Computed values

According to DFT-HSE06, tetragonal Ba4Si3O10 (No. 139) has a calculated minimum direct band gap of 4.090 eV. At the WC level, orthorhombic Ca2Ga2O5 (No. 46) (remark: doubtful: it includes the strain energy of another functional's geometry) shows a formation energy per atom of -2.42 eV/atom. According to PET-OMAD-S (machine-learned potential), VRu2Zn (P4/mmm) (at 8 GPa) (remark: without LO-TO splitting) has a highest phonon wavenumber at q = 0 (without LO–TO splitting) of 296 1/cm. At the DFT-PBEsol level, monoclinic ordered Ga0.25Al0.75As0.5P0.25Sb0.25 (No. 6) (+0.5% (001) biaxial strain) shows a mean atomic volume of 23.8 Å³ per atom. At the DFT-r2SCAN level, Zn4S3Te (P-4m2) shows a mass density of 4.657 g/cm3, a mean nearest-neighbour (NN) spacing of 2.388 angstrom, a lattice parameter a of 3.957 angstrom, a unit-cell parameter c of 11.05 angstrom and a mean Zn-site bond distance (CN = 4) of 2.417 angstrom. According to SG4, tetragonal BeCuAgGeS4 (No. 82) has a mean atomic volume of 17.9 Å³ per atom. At the rSCAN level, NaCaAlH6 (F-43m) (on the lattice of NaSrAlH6) shows a calculated band-gap energy of 2.67 eV. At the DFT-r2SCAN level, AuBi3O6 (P2/m) (remark: doubtful: two programs disagree under PBEsol) shows an electron effective mass of 1.07 mₑ. At the PET-OMat-S (machine-learned potential) level, cubic NiRhAl2 (No. 225) shows a lowest q = 0 optical phonon frequency ν_opt (minus sign if imaginary) of 164.3 1/cm. According to DFT-HSE06, monoclinic K2Li2PtO4 (No. 12) (under uniaxial strain of +1% in the [001] direction, other dimensions fixed) has a lowest q = 0 optical phonon frequency ν_opt (minus sign if imaginary) of 82.97 1/cm. According to DFT-PBEsol, monoclinic ordered Cd0.25Zn0.5Hg0.25Se0.25Te0.75 (No. 8) (remark: without LO-TO splitting) has a highest phonon wavenumber at q = 0 (without LO–TO splitting) of 185 1/cm. At the DFT-r2SCAN level, half-Heusler HfIrBi shows a v_L (polycrystal) of 4.009 km s⁻¹, a polycrystalline shear wave velocity of 2.054 km s⁻¹ and a θ_D from elastic constants of 244.6 K.